{"formula": "gallium monoarsenide", "sg": "F-43m", "case": "Mn-on-Ga substitution at the As-core perfect 60° dislocation, Burgers vector 1/2⟨110⟩, line along ⟨110⟩, glide plane (111), core structure: glide set, with a 5/7 ring and a single period, one defect per 16.0 Å of line", "xc": "r²SCAN", "distance from Mn to its nearest atom (in the bulk, charge -1) [Å]": 2.49, "Löwdin charge of Mn (in the bulk, charge -1) [e]": 1.06, "Hirshfeld moment of Mn (in the bulk, charge -1) [μB]": 4.35}